Q: What does r²SCAN+rVV10 give for MnFe₂Pd₃Ni₃ (space group R32) (remark: doubtful: it includes the strain energy of another functional's geometry)?
A: The FePdNi–MnPdNi mixing energy (P-6m2 endmembers as reference) is -8.411 meV atom⁻¹.